compound, symmetry, case, theory, remark, result
Na₂TlInS₄, P2/m, "neutral Na vacancy (V_Na) (site 2 of 2), 32-atom host supercell", hybrid DFT (HSE06), -, calculated largest energy gap near the Fermi level 1.401 eV; calculated E_LUMO − E_HOMO 0.000 eV; total magnetization of the cell 1 Bohr magnetons; maximum local spin moment 0.091 Bohr magnetons
CrIr2Ru3, Amm2, -, DFT (r2SCAN), -, volume per atom 13.5 Å3/atom
CrMo3C2N2, P3m1, -, r²SCAN+rVV10, -, N(E) within ~0.2 eV of E_F 0.359 states/eV per atom
CoPS(010) slab, Pmn2₁, 13.1 Å thin film, r²SCAN+rVV10, -, surface energy 1.90 J/m²
MgZnGa, C2/m, -, DFT (r2SCAN), -, N(E) within ~0.4 eV of E_F 0.284 states/eV per atom
TiCoSn, Pnma, "Cd at the Sn position (Cd_Sn), 1/8 substitution", PET-OMAD-S (machine-learned potential), -, substitution energy E_sub 1.23 eV
Pt₃Pd₂, -, "(110)-oriented film, approximately 8 Å thick, {100} in cubic notation, with copper replacing the outermost palladium", DFT (r2SCAN), -, calculated electronic band gap 0.00 eV
In₆Al₇(10-11) slab, R-3m, 14.3 Å thin film, HISS, -, N(E) within ~0.2 eV of E_F 0.397 states/eV per atom
Mo₆GaSi, Pm-3, "Nb at the Mo position (Nb_Mo), 1/24 substitution", DFT (PBEsol), -, N(E) within ~0.4 eV of E_F 0.455 states/eV per atom
Mg2SiO4, Cmc21, "Sb substituting for Si, 1 in 6", SCAN, -, total magnetization of the cell 1 Bohr magnetons; maximum local spin moment 0.245 Bohr magnetons
In2Ga5P3Sb4, P1, "Zn substituting for Ga (site 3 of 5), 1 in 15", hybrid DFT (HSE06), -, calculated E_LUMO − E_HOMO 0.000 eV
Hf₃MnN, Cmcm, "neutral Hf vacancy (V_Hf) (site 1 of 2), 30-atom supercell, referenced to the pure elements", r²SCAN+rVV10, "doubtful: the cells may be in different spin or electronic states, so their differences needn't come from the stated change", E_form 2.66 eV
NbMoSn₄, I4/mcm, -, SevenNet-l3i5 (machine-learned potential), -, enthalpy of formation -0.01 eV per atom
TiNbMo2N4, P-6m2, -, MACE-MPA-0 (machine-learned potential), -, enthalpy of formation -0.82 eV per atom
Zr2Cu2Ga3, P21/m, "neutral Ga-on-Zr antisite (9-fold site), 28-atom cell, from the pure elements", r²SCAN+D3(BJ)-ATM, -, E_form 3.24 eV
Co₂Ni₇(11-20) slab, P-31m, 8.5 Å thin film, hybrid DFT (HSE06), doubtful: it includes the strain energy of another functional's geometry, surface energy 1.82 J/m²